First-principles data

[r2SCAN meta-GGA] Sc5MgNi6 (space group Immm): imaginary part of the dielectric constant due to interband transitions at 0.5 eV = 74, imaginary part of the dielectric constant due to interband transitions at 0.75 eV = 28, imaginary part of the dielectric constant due to interband transitions at 1 eV = 13, imaginary part of the dielectric constant due to interband transitions at 1.25 eV = 9.2, imaginary part of the dielectric constant due to interband transitions at 1.5 eV = 7.6, imaginary part of the dielectric constant due to interband transitions at 2 eV = 7.0
[r2SCAN meta-GGA] La4AuGeO (space group Cmcm): imaginary part of the dielectric constant due to interband transitions at 3 eV = 9.2, imaginary part of the dielectric constant due to interband transitions at 5 eV = 6.6
[r2SCAN meta-GGA] Y5RhSe4 (space group I4/mmm): imaginary part of the dielectric constant due to interband transitions at 0.5 eV = 44, imaginary part of the dielectric constant due to interband transitions at 0.75 eV = 34, imaginary part of the dielectric constant due to interband transitions at 1 eV = 18, imaginary part of the dielectric constant due to interband transitions at 1.25 eV = 8.5, imaginary part of the dielectric constant due to interband transitions at 1.5 eV = 4.9, imaginary part of the dielectric constant due to interband transitions at 2 eV = 4.7
[r2SCAN meta-GGA] CaFe6Ge6 (space group P6/mmm): imaginary part of the dielectric constant due to interband transitions at 0.5 eV = 57, imaginary part of the dielectric constant due to interband transitions at 0.75 eV = 48, imaginary part of the dielectric constant due to interband transitions at 1 eV = 35, imaginary part of the dielectric constant due to interband transitions at 1.25 eV = 29, imaginary part of the dielectric constant due to interband transitions at 1.5 eV = 27, imaginary part of the dielectric constant due to interband transitions at 2 eV = 21
[r2SCAN meta-GGA] SrZrRh2 (space group P4/mmm): imaginary part of the dielectric constant due to interband transitions at 0.5 eV = 94, imaginary part of the dielectric constant due to interband transitions at 0.75 eV = 46, imaginary part of the dielectric constant due to interband transitions at 1 eV = 32, imaginary part of the dielectric constant due to interband transitions at 1.25 eV = 20, imaginary part of the dielectric constant due to interband transitions at 1.5 eV = 18, imaginary part of the dielectric constant due to interband transitions at 2 eV = 12
[r2SCAN meta-GGA] Ba2MgZn3In4 (space group P-4m2): imaginary part of the dielectric constant due to interband transitions at 0.5 eV = 35, imaginary part of the dielectric constant due to interband transitions at 0.75 eV = 26, imaginary part of the dielectric constant due to interband transitions at 1 eV = 21, imaginary part of the dielectric constant due to interband transitions at 1.25 eV = 19, imaginary part of the dielectric constant due to interband transitions at 1.5 eV = 19, imaginary part of the dielectric constant due to interband transitions at 2 eV = 18
[r2SCAN meta-GGA] CaYPdCu (space group Amm2): imaginary part of the dielectric constant due to interband transitions at 3 eV = 7.4, imaginary part of the dielectric constant due to interband transitions at 5 eV = 4.7
[r2SCAN meta-GGA] Mo2Fe (space group I4/mcm): imaginary part of the dielectric constant due to interband transitions at 0.5 eV = 109, imaginary part of the dielectric constant due to interband transitions at 0.75 eV = 81, imaginary part of the dielectric constant due to interband transitions at 1 eV = 57, imaginary part of the dielectric constant due to interband transitions at 1.25 eV = 46, imaginary part of the dielectric constant due to interband transitions at 1.5 eV = 41, imaginary part of the dielectric constant due to interband transitions at 2 eV = 35
[r2SCAN meta-GGA] HfPt2Zn2 (space group Fddd): imaginary part of the dielectric constant due to interband transitions at 0.5 eV = 13, imaginary part of the dielectric constant due to interband transitions at 0.75 eV = 26, imaginary part of the dielectric constant due to interband transitions at 1 eV = 39, imaginary part of the dielectric constant due to interband transitions at 1.25 eV = 29, imaginary part of the dielectric constant due to interband transitions at 1.5 eV = 29, imaginary part of the dielectric constant due to interband transitions at 2 eV = 24
[r2SCAN meta-GGA] TiTa4Nb (space group P-3m1): imaginary part of the dielectric constant due to interband transitions at 3 eV = 16, imaginary part of the dielectric constant due to interband transitions at 5 eV = 20
[r2SCAN meta-GGA] Ir6ZnGa5 (space group Cmmm): imaginary part of the dielectric constant due to interband transitions at 0.5 eV = 12, imaginary part of the dielectric constant due to interband transitions at 0.75 eV = 16, imaginary part of the dielectric constant due to interband transitions at 1 eV = 23, imaginary part of the dielectric constant due to interband transitions at 1.25 eV = 23, imaginary part of the dielectric constant due to interband transitions at 1.5 eV = 20, imaginary part of the dielectric constant due to interband transitions at 2 eV = 17
[r2SCAN meta-GGA] FePt4Ag (space group P4/mmm): imaginary part of the dielectric constant due to interband transitions at 3 eV = 11, imaginary part of the dielectric constant due to interband transitions at 5 eV = 5.5
[r2SCAN meta-GGA] MgCu2Au8 (space group C2/m): imaginary part of the dielectric constant due to interband transitions at 0.5 eV = 79, imaginary part of the dielectric constant due to interband transitions at 0.75 eV = 53, imaginary part of the dielectric constant due to interband transitions at 1 eV = 23, imaginary part of the dielectric constant due to interband transitions at 1.25 eV = 11, imaginary part of the dielectric constant due to interband transitions at 1.5 eV = 6.7, imaginary part of the dielectric constant due to interband transitions at 2 eV = 5.9
[r2SCAN meta-GGA] Ag15Al4Sn (space group P4/mmm): imaginary part of the dielectric constant due to interband transitions at 0.5 eV = 56, imaginary part of the dielectric constant due to interband transitions at 0.75 eV = 32, imaginary part of the dielectric constant due to interband transitions at 1 eV = 19, imaginary part of the dielectric constant due to interband transitions at 1.25 eV = 15, imaginary part of the dielectric constant due to interband transitions at 1.5 eV = 10, imaginary part of the dielectric constant due to interband transitions at 2 eV = 8.9
[r2SCAN meta-GGA] Ti8PtAu3 (space group P4/mmm): imaginary part of the dielectric constant due to interband transitions at 3 eV = 11, imaginary part of the dielectric constant due to interband transitions at 5 eV = 8.6
[r2SCAN meta-GGA] Sr3Rh2Pd2As4 (space group P-3m1): imaginary part of the dielectric constant due to interband transitions at 3 eV = 7.2, imaginary part of the dielectric constant due to interband transitions at 5 eV = 6.2
[r2SCAN meta-GGA] RhIrAl2 (space group P4/mmm): imaginary part of the dielectric constant due to interband transitions at 0.5 eV = 23, imaginary part of the dielectric constant due to interband transitions at 0.75 eV = 26, imaginary part of the dielectric constant due to interband transitions at 1 eV = 25, imaginary part of the dielectric constant due to interband transitions at 1.25 eV = 23, imaginary part of the dielectric constant due to interband transitions at 1.5 eV = 19, imaginary part of the dielectric constant due to interband transitions at 2 eV = 14
[r2SCAN meta-GGA] Ba3Ir4Sn4 (space group I-43m): imaginary part of the dielectric constant due to interband transitions at 0.5 eV = 41, imaginary part of the dielectric constant due to interband transitions at 0.75 eV = 18, imaginary part of the dielectric constant due to interband transitions at 1 eV = 8.1, imaginary part of the dielectric constant due to interband transitions at 1.25 eV = 19, imaginary part of the dielectric constant due to interband transitions at 1.5 eV = 17, imaginary part of the dielectric constant due to interband transitions at 2 eV = 17
[r2SCAN meta-GGA] La4Pd2Ag5 (space group P2/m): imaginary part of the dielectric constant due to interband transitions at 0.5 eV = 84, imaginary part of the dielectric constant due to interband transitions at 0.75 eV = 44, imaginary part of the dielectric constant due to interband transitions at 1 eV = 36, imaginary part of the dielectric constant due to interband transitions at 1.25 eV = 25, imaginary part of the dielectric constant due to interband transitions at 1.5 eV = 19, imaginary part of the dielectric constant due to interband transitions at 2 eV = 11
[r2SCAN meta-GGA] YHf2Cu4Si4 (space group Immm): imaginary part of the dielectric constant due to interband transitions at 3 eV = 18, imaginary part of the dielectric constant due to interband transitions at 5 eV = 11
[r2SCAN meta-GGA] Mg4PdAg3 (space group P4/mmm): imaginary part of the dielectric constant due to interband transitions at 3 eV = 4.8, imaginary part of the dielectric constant due to interband transitions at 5 eV = 2.9
[r2SCAN meta-GGA] Sc4IrPt2 (space group R-3m): imaginary part of the dielectric constant due to interband transitions at 0.5 eV = 13, imaginary part of the dielectric constant due to interband transitions at 0.75 eV = 21, imaginary part of the dielectric constant due to interband transitions at 1 eV = 29, imaginary part of the dielectric constant due to interband transitions at 1.25 eV = 33, imaginary part of the dielectric constant due to interband transitions at 1.5 eV = 27, imaginary part of the dielectric constant due to interband transitions at 2 eV = 18
[r2SCAN meta-GGA] Sc3Mg3Pd2Au (space group P-62m): imaginary part of the dielectric constant due to interband transitions at 3 eV = 7.1, imaginary part of the dielectric constant due to interband transitions at 5 eV = 4.6
[r2SCAN meta-GGA] Zn2Ga2Al3 (space group C2/m): imaginary part of the dielectric constant due to interband transitions at 0.5 eV = 148, imaginary part of the dielectric constant due to interband transitions at 0.75 eV = 93, imaginary part of the dielectric constant due to interband transitions at 1 eV = 53, imaginary part of the dielectric constant due to interband transitions at 1.25 eV = 38, imaginary part of the dielectric constant due to interband transitions at 1.5 eV = 42, imaginary part of the dielectric constant due to interband transitions at 2 eV = 28
[r²SCAN+U+rVV10] Tl2CrBr4 (space group I4/mmm): imaginary part of the dielectric constant due to interband transitions at 0.5 eV = 3.0, imaginary part of the dielectric constant due to interband transitions at 0.75 eV = 2.6, imaginary part of the dielectric constant due to interband transitions at 1 eV = 0.87, imaginary part of the dielectric constant due to interband transitions at 1.25 eV = 0.38, imaginary part of the dielectric constant due to interband transitions at 1.5 eV = 0.17, imaginary part of the dielectric constant due to interband transitions at 2 eV = 0.33
[r2SCAN meta-GGA] YRhAg2 (space group I4/mmm): imaginary part of the dielectric constant due to interband transitions at 0.5 eV = 11, imaginary part of the dielectric constant due to interband transitions at 0.75 eV = 19, imaginary part of the dielectric constant due to interband transitions at 1 eV = 18, imaginary part of the dielectric constant due to interband transitions at 1.25 eV = 17, imaginary part of the dielectric constant due to interband transitions at 1.5 eV = 18, imaginary part of the dielectric constant due to interband transitions at 2 eV = 22
[r2SCAN meta-GGA] Mg2Pd5Pt (space group Pbam): imaginary part of the dielectric constant due to interband transitions at 0.5 eV = 71, imaginary part of the dielectric constant due to interband transitions at 0.75 eV = 45, imaginary part of the dielectric constant due to interband transitions at 1 eV = 30, imaginary part of the dielectric constant due to interband transitions at 1.25 eV = 24, imaginary part of the dielectric constant due to interband transitions at 1.5 eV = 19, imaginary part of the dielectric constant due to interband transitions at 2 eV = 16
[r2SCAN meta-GGA] Pt9CuSb2 (space group P4/mmm): imaginary part of the dielectric constant due to interband transitions at 3 eV = 20, imaginary part of the dielectric constant due to interband transitions at 5 eV = 6.7
[r2SCAN meta-GGA] Sr2CuIn3 (space group Fmmm): imaginary part of the dielectric constant due to interband transitions at 3 eV = 9.0, imaginary part of the dielectric constant due to interband transitions at 5 eV = 4.4
[r²SCAN+rVV10] Ba2BiSe4 (space group Pbam): imaginary part of the dielectric constant due to interband transitions at 0.5 eV = 12, imaginary part of the dielectric constant due to interband transitions at 0.75 eV = 12, imaginary part of the dielectric constant due to interband transitions at 1 eV = 7.7, imaginary part of the dielectric constant due to interband transitions at 1.25 eV = 4.2, imaginary part of the dielectric constant due to interband transitions at 1.5 eV = 1.8, imaginary part of the dielectric constant due to interband transitions at 2 eV = 1.2
[r²SCAN+rVV10] Y5Ru2Te2 (space group Cmce): imaginary part of the dielectric constant due to interband transitions at 3 eV = 13, imaginary part of the dielectric constant due to interband transitions at 5 eV = 9.2
[r2SCAN meta-GGA] La2Ni2Ga (space group Cmmm): imaginary part of the dielectric constant due to interband transitions at 0.5 eV = 83, imaginary part of the dielectric constant due to interband transitions at 0.75 eV = 41, imaginary part of the dielectric constant due to interband transitions at 1 eV = 42, imaginary part of the dielectric constant due to interband transitions at 1.25 eV = 30, imaginary part of the dielectric constant due to interband transitions at 1.5 eV = 25, imaginary part of the dielectric constant due to interband transitions at 2 eV = 22